Crystal & Symmetry & Functional & Energy of formation [eV/atom] \\
\hline
monoclinic Sc2FeSi2 & C2/m & r2SCAN & -0.72 \\